Within transition-state theory on optB88-vdW//r²SCAN+rVV10, the reaction [C6H5FN]* + HfCl4 → Cl* + [C6H5FN]HfCl3 at a full inhibitor layer of FC6H4NH2 (bound by FC6H4NH2 + OH* → C6H5NF* + H2O; 3.3 per nm²), less one molecule per cell, on amorphous HfO2 film surface with an areal OH density of 6.7/nm² (1.19 nm² cell, gas at 10 Pa) (remark: not checked against measurements; from a constrained structure, not a true saddle; one patch of a glass that a learned potential made; with estimated vibrations) is found to have a decadic logarithm of the rate coefficient in s⁻¹ for reaction out of the adsorbed state at 250 °C of 0.0.